Calculated properties

At the rev-vdW-DF2 level, the reaction iPr-amd* → CH3CH(CH3)NCCH3* + CH3CH(CH3)N* on Al-terminated NiAl(100) (iPr-amd: N,N'-diisopropylacetamidinate) shows a C-N bond length in the transition state (breaking bond) of 1.92 Å, a ν‡ (magnitude of the imaginary frequency, fixed slab) of 289 1/cm, a net charge on the adsorbate at the saddle point (Bader partitioning) of -2.40 e and a ZPE correction to the forward barrier of -0.10 eV.